DFT results

1. KLiNd2Mo4O16 in C2/c: r²SCAN absolute value of the nuclear quadrupole coupling constant of lithium 0.145 MHz, highest ν_NQR(Li) 0.074 MHz